Task: estimate the PBEsol result for AgInBi in Imm2, no. 44 (at the lattice parameters of AgInSn).
Answer: calculated energy gap 0.0 eV